First-principles data

| formula | symmetry | system | functional | remark | result |
|---|---|---|---|---|---|
| bare a-InGaZnO4 | - | surface O atom (bonded to Ga, Zn and In, and to Si of the adsorbate; 1.8 Å below the adsorbate-free surface's top heavy atom) beside intact adsorbed SiF4, surface concentration Γ = 0.86 nm⁻² | r2SCAN+rVV10 | one small patch, and a learned potential made the glass | bond length O-Ga 1.95 Å; bond length O-Zn 2.02 Å; bond length O-In 2.24 Å; bond length O-Si (to the adsorbate) 1.90 Å |
| CuAu-I ordered InGaAs2 | P-4m2 | O_{As}, alternating In and Ga (001) layers (actual alloy largely disordered), q = +1, point group Cs | HSE06 at r2SCAN's lattice | - | bond length O-Ga (at the defect, 64-site cell, one k-point) 1.938 Å |